{"formula": "PdSi2", "sg": "Pnnm, orthorhombic", "xc": "DFT-HSE06", "remark": "doubtful: the k-mesh, or the interpolation on it, may be too coarse", "near-Fermi-level density of states (DOS, window half-width ≈ 0.4 eV) [states/eV per atom]": 0.253}